a mean-field microkinetic model on optB88-vdW//rev-vdW-DF2 (worse than guessing on published processes) predicts that thermal ALD of RhAl on Al/Rh-terminated RhAl(110) from [RhCl(PF3)2]2, then AlI3, then H2 (doses: 10 Pa for 2 s then 100 Pa for 10 s then 100 Pa for 10 s, with 5 s purges) (remark: this model missed its lab check; growth from the precursor alone may be false; self-limited growth) has a net Al growth per cycle (200 °C) of 6.3 atoms/nm² and a net Rh growth per cycle (200 °C) of 6.3 atoms/nm².

a mean-field microkinetic model on optB88-vdW//rev-vdW-DF2 (worse than guessing on published processes) gives the Al3Ti film grown by thermal ALD from successive Ti(CH3)Cl3, Al(CH3)2Cl and H2 exposures, in that order, on Al-terminated Al3Ti(110) (doses: 10 Pa for 2 s then 100 Pa for 10 s then 100 Pa for 10 s, with 5 s purges) (remark: this model missed its lab check; the model has no sink for the precursor's carbon, so any that stays limits growth; saturation is unsure, as dense layers rebuild the surface; no growth of Al3Ti, with solid TiC favoured; that may be false, as this functional puts deposition too far uphill) a net Al growth per cycle (100 °C) of 0.00 atoms/nm², a net Ti growth per cycle (100 °C) of 0.00 atoms/nm², a net Al growth per cycle (200 °C) of -0.010 atoms/nm², a net Ti growth per cycle (200 °C) of 0.00 atoms/nm², a net Al growth per cycle (300 °C) of 0.18 atoms/nm² and a net Ti growth per cycle (300 °C) of 0.073 atoms/nm².

a mean-field microkinetic model on RPBE//rev-vdW-DF2 (worse than guessing on published processes) gives CoAl growth by thermal ALD on mixed Al/Co-terminated CoAl(110) with the pulse sequence Co(C5H5)(CO)2–AlI3–H2 (doses: 10 Pa for 2 s then 100 Pa for 10 s then 100 Pa for 10 s, with 5 s purges) (remark: this model missed its lab check; the model has no sink for the precursor's carbon, so any that stays limits growth; no growth of CoAl, with solid Al2O3 favoured; that may be false, as this functional puts deposition too far uphill) a net Al growth per cycle (100 °C) of 0.00 atoms/nm² and a net Co growth per cycle (100 °C) of 0.00 atoms/nm².

a mean-field microkinetic model on optB88-vdW//rev-vdW-DF2 (worse than guessing on published processes) gives thermal ALD of RuAl on Al-terminated RuAl(100) from Ru(acac)2(CO)2, then Al(CH3)3, then H2 (doses: 10 Pa for 2 s then 100 Pa for 10 s then 100 Pa for 10 s, with 5 s purges, acac: acetylacetonate) (remark: this model missed its lab check; the model has no sink for the precursor's carbon, so any that stays limits growth; saturation is unsure, as dense layers rebuild the surface; no growth of RuAl, with solid Al2O3 favoured; that may be false, as this functional puts deposition too far uphill; not yet steady) a net Al growth per cycle (300 °C) of 0.019 atoms/nm² and a net Ru growth per cycle (300 °C) of 0.00 atoms/nm².

a mean-field microkinetic model on rev-vdW-DF2 (worse than guessing on published processes) predicts that thermal ALD of TiAl on Al-terminated γ-TiAl(110) from Ti(N(CH3)2)2Cl2, then AlCl3, then H2 (doses: 10 Pa for 2 s then 100 Pa for 10 s then 100 Pa for 10 s, with 5 s purges) (remark: this model missed its lab check; growth from the precursor alone may be false; the model has no sink for the precursor's carbon, so any that stays limits growth; saturation is unsure, as dense layers rebuild the surface; etching, with solid C favoured; that may be false, as this functional puts deposition too far uphill; the amount may depend on the film's assumed reach) has a net Al growth per cycle (400 °C) of -7.5 atoms/nm² and a net Ti growth per cycle (400 °C) of -7.5 atoms/nm².

a mean-field microkinetic model on optB88-vdW//rev-vdW-DF2 (worse than guessing on published processes) predicts that the Al3Ta film grown by thermal ALD from successive TaF5, AlCl3 and H2 exposures, in that order, on Al-terminated Al3Ta(110) (doses: 10 Pa for 2 s then 100 Pa for 10 s then 100 Pa for 10 s, with 5 s purges) (remark: this model missed its lab check; saturation is unsure, as dense layers rebuild the surface; no growth of Al3Ta, with solid AlF3 favoured; that may be false, as this functional puts deposition too far uphill; not yet steady) has a net Al growth per cycle (100 °C) of 0.00 atoms/nm² and a net Ta growth per cycle (100 °C) of 0.00 atoms/nm².

a mean-field microkinetic model on optB88-vdW//rev-vdW-DF2 (worse than guessing on published processes) predicts that thermal ALD of CuAl2 on Al-terminated θ-CuAl2(001) from [Cu(Me-amd)]2, then AlH(CH3)2 (doses: 10 Pa for 2 s then 100 Pa for 10 s, with 5 s purges, Me-amd: N,N'-dimethylacetamidinate) (remark: this model missed its lab check; growth from the precursor alone may be false; the precursor already loosens a ligand as it lands; the model has no sink for the precursor's carbon, so any that stays limits growth; saturation is unsure, as dense layers rebuild the surface; growth, off the film's composition, with solid AlN favoured; the co-reactant alone keeps depositing its own metal) has a net Al growth per cycle (100 °C) of 6.4 atoms/nm² and a net Cu growth per cycle (100 °C) of 6.2 atoms/nm².

a mean-field microkinetic model on rev-vdW-DF2 (worse than guessing on published processes) gives thermal ALD of Al3Sc on Al/Sc-terminated Al3Sc(111) using ScI3, AlI3 and H2 in sequence (doses: 10 Pa for 2 s then 100 Pa for 10 s then 100 Pa for 10 s, with 5 s purges) (remark: this model missed its lab check; no growth of Al3Sc, with solid ScI3 favoured; that may be false, as this functional puts deposition too far uphill; growth may be false, as a reactant would probably just condense) a net Al growth per cycle (100 °C) of 0.00 atoms/nm², a net Sc growth per cycle (100 °C) of 0.00 atoms/nm², a net Al growth per cycle (200 °C) of 0.00 atoms/nm² and a net Sc growth per cycle (200 °C) of 0.00 atoms/nm².

a mean-field microkinetic model on r2SCAN+rVV10//rev-vdW-DF2 (worse than guessing on published processes) predicts that thermal ALD of NiAl on Al/Ni-terminated NiAl(110) from Ni(EtCp)2, then Al(CH3)3 (doses: 10 Pa for 2 s then 100 Pa for 10 s, with 5 s purges) (remark: this model missed its lab check; growth from the precursor alone may be false; the model has no sink for the precursor's carbon, so any that stays limits growth; no growth of NiAl, with solid C favoured; that may be false, as this functional puts deposition too far uphill) has a net Al growth per cycle (100 °C) of 0.00 atoms/nm², a net Ni growth per cycle (100 °C) of 0.00 atoms/nm², a net Al growth per cycle (200 °C) of 0.00 atoms/nm² and a net Ni growth per cycle (200 °C) of 0.00 atoms/nm².